First-principles data

With SevenNet-0 (machine-learned potential), we obtain for Ca<sub>5</sub>Au<sub>4</sub>Mg [P4/mmm, #123] (+2.4% [001] uniaxial strain, lateral dimensions fixed) a strain energy of 2.040 meV/atom and a uniaxial stress (tension positive) of 1.068 GPa.
With PET-OMat-S (machine-learned potential), we obtain for In<sub>4</sub>BAs<sub>3</sub>Sb<sub>2</sub> [R3m, #160] ((11-20) plane strained biaxially by +1%) a strain energy of 1.698 meV/atom and a mean in-plane stress (negative in compression) of 0.939 GPa.
With SOGGA, we obtain for Sn<sub>6</sub>Ge<sub>5</sub>Si<sub>5</sub> [P3m1, #156] ((0001) plane strained biaxially by +1%) a strain energy of 2.143 meV/atom and a mean in-plane stress (negative in compression) of 1.413 GPa.
Calculations on MgAsP [C222, #21] (shear strain of +0.75% between the [001] and [010] directions) with MACE-MPA-0 (machine-learned potential) yield a strain energy of 0.078 meV/atom and a shear stress τ of 0.145 GPa.
With DFT (PBEsol), we obtain for Ta2TiSi3C6 [P3m1] (+2% biaxial strain in the (11-20) plane) a strain energy of 12.07 meV/atom and a mean in-plane stress (negative in compression) of 8.025 GPa.
With SevenNet-l3i5 (machine-learned potential), we obtain for NaCdF<sub>3</sub> [R3c, #161] (under uniaxial strain of +1% in the [11-20] direction) a strain energy of 0.249 meV/atom and a uniaxial stress (tension positive) of 0.540 GPa.
Calculations on Fe<sub>9</sub>Al<sub>8</sub>In<sub>4</sub> [P1, #1] ((100) plane strained biaxially by +2.25%) with SevenNet-l3i5 (machine-learned potential) yield a strain energy of 7.491 meV/atom and a mean in-plane stress (negative in compression) of 3.445 GPa.
With SG4, we obtain for CdHg<sub>3</sub>Zn<sub>3</sub>Te<sub>7</sub> [R3m, #160] ((0001) plane strained biaxially by +1.2%) a strain energy of 2.038 meV/atom and a mean in-plane stress (negative in compression) of 0.905 GPa.
Calculations on IrCo<sub>5</sub> [P-62m, #189] (shear strain of +2.4% between the [1-100] and [0001] directions) with MACE-MPA-0 (machine-learned potential) yield a strain energy of 1.756 meV/atom and a shear stress τ of 2.023 GPa.
With r2SCAN meta-GGA, we obtain for CsIn3 [I-4m2] (-0.5% uniaxial strain along [001]) a strain energy of 0.167 meV/atom and a uniaxial stress (tension positive) of -0.269 GPa.
Calculations on Cr3Si [Pm-3n] (+1% biaxial strain in the (001) plane) with MACE-MPA-0 (machine-learned potential) yield a strain energy of 3.441 meV/atom and a mean in-plane stress (negative in compression) of 4.764 GPa.
Calculations on Ca<sub>2</sub>Ir<sub>3</sub>As<sub>4</sub> [P4mm, #99] (+1.5% [001] uniaxial strain, lateral dimensions fixed) with r2SCAN meta-GGA yield a strain energy of 1.823 meV/atom and a uniaxial stress (tension positive) of 2.059 GPa.
Calculations on BaPdGa<sub>6</sub> [P4/mmm, #123] ((001) plane strained biaxially by +2%) with PET-OMAD-S (machine-learned potential) yield a strain energy of 5.368 meV/atom and a mean in-plane stress (negative in compression) of 2.095 GPa.
With r2SCAN+D3(BJ), we obtain for TiPt<sub>2</sub>S<sub>3</sub>Se<sub>3</sub> [P3m1, #156] ((0001) plane strained biaxially by +0.8%) a strain energy of 1.393 meV/atom and a mean in-plane stress (negative in compression) of 1.371 GPa.
With PET-OMat-S (machine-learned potential), we obtain for NbPt3 [P21/m] (-3.6% biaxial strain in the (010) plane, other dimensions held) a strain energy of 82.59 meV/atom and a mean in-plane stress (negative in compression) of -25.44 GPa.
Calculations on fcc Ar [Fm-3m] (+0.8% biaxial strain in the (111) plane) with DFT-LDA yield a strain energy of 0.172 meV/atom and a mean in-plane stress (negative in compression) of 0.113 GPa.